When W diffusion along the Σ3 (110) twist grain boundary in bcc Mo is calculated with PBEsol (remark: the same calculation in r2SCAN missed its lab check), the energy penalty for substitutional occupancy by W relative to its most stable state there is 0.00 eV and the energy of substitutional W paired with an Mo-site vacancy, relative to the lowest-energy W state there is 2.70 eV. We ran r2SCAN on W diffusion along the Σ3 (111)[1-10] symmetric tilt grain boundary in fcc Ir (remark: this method missed its lab check) and found that its energy penalty for substitutional occupancy by W relative to its most stable state there is 0.00 eV and its energy of substitutional W paired with an Ir-site vacancy, relative to the lowest-energy W state there is 1.15 eV.